DFT (r2SCAN) predicts that the (131) surface of CuMg5O6 (C2/m) (ending in CuMg5O6 over CuMg5O6, from the bulk band edges) has a valence band maximum below the vacuum level of 4.08 eV.

DFT (r2SCAN) predicts that a neutral vacant Ba site in BaO₄Ru (P2₁/c) (μ_Ba at the Ba-rich limit) has an E_form of 8.09 eV.

DFT (r2SCAN) predicts that the (111) surface of TiCoPtZn (F-43m) (ending in half a plane of Co over Ti) has a vacuum work function of 3.75 eV.

r²SCAN+U gives a random alloy of CaV0.5Cr1.5O4 (P21/c) a mean V–O NN distance of 2.03 Å and a mean Cr–O NN distance of 2.01 Å.

hybrid DFT (HSE06) predicts that N-site O in LiN₃Si₂ (Cmc2₁) (on the 4a site, fractional coordinates 0, 0.23, 0.57) has a (1+/1-) CTL above the VBM of 4.80 eV, a (1+/1-) CTL below the CBM of 1.71 eV, a (1-/2-) CTL above the VBM of 5.73 eV, a (1-/2-) CTL below the CBM of 0.78 eV, a (2-/3-) CTL above the VBM of 5.90 eV and a (2-/3-) CTL below the CBM of 0.60 eV.

r²SCAN with HSE06 band edges gives Al-site Co in 4H-AlN (P6₃mc) (2b site (1/3, 2/3, 0.25), under the growth conditions most favorable for the defect) a formation energy for EF in the middle of the band gap of 2.48 eV.

r²SCAN with HSE06 band edges gives interstitial H in zircon-type ScVO4 (I41/amd) (remark: further charges may be stable) a (1+/0) CTL above the VBM of 3.15 eV and a (1+/0) CTL below the CBM of 1.01 eV.

DFT (r2SCAN) predicts that the (110) surface of Ta2Ge (I4/mcm) (ending in half a plane of Ge over Ta) has a displacement of surface germanium atoms away from the middle of the slab of -0.05 Å.

r²SCAN+rVV10 gives S₃SiSn (P2₁/c) an exfoliation energy (E_exf) of 18.3 meV Å⁻², an E_exfoliation of 63 meV per atom and a monolayer ionization potential of 5.97 eV.

r²SCAN with HSE06 band edges predicts that interstitial H in In₃Ru (P4₂/mnm) (growth conditions giving the lowest defect formation energy) has a formation energy for EF in the middle of the band gap of 0.86 eV.

r²SCAN with HSE06 band edges gives interstitial As in polar orthorhombic HfO₂ (Pca2₁) a (1-/3-) CTL above the VBM of 3.90 eV and a (1-/3-) CTL below the CBM of 2.18 eV.

r²SCAN+rVV10 with HSE06 band edges predicts that Au-site Sr in Au₂O₁₀Se₃ (Cmc2₁) (in equilibrium with the host's decomposition products) (remark: further charges may be stable) has a formation energy for EF in the middle of the band gap of 2.95 eV.

r²SCAN with HSE06 band edges gives an O self-interstitial in FOY (Pnma) (growth conditions giving the lowest defect formation energy) a formation energy for EF in the middle of the band gap of -0.34 eV.

r²SCAN+rVV10 gives the (010) surface of CaB3O3(OH)5·H2O (P-1) (ending in H over O2H, from the bulk band edges) an E_vac − E_CBM of 1.11 eV.

r²SCAN with HSE06 band edges predicts that Ni on Cu's site in Dy3CuGeSe7 (P63) (in the growth that favours it most) has a formation energy for EF in the middle of the band gap of 0.93 eV.

r²SCAN+rVV10 with HSE06 band edges predicts that S-site O in GeS₂ (P4₂/nmc) (growth conditions giving the lowest defect formation energy) has a formation energy for EF in the middle of the band gap of 0.62 eV.